{"formula": "TiTcPtAl", "sg": "F-43m", "case": "neutral Ti on the Pt site (Ti_Pt), 32-atom cell, from the pure elements", "xc": "DFT (PBEsol)", "formation enthalpy [eV]": 2.02}